DFT results

Formula; Space group; Functional; Density [g cm⁻³]; Energy of cohesion [eV per atom]
NaSb(BF4)F3; P1; GGA-PBE; 2.46; 4.48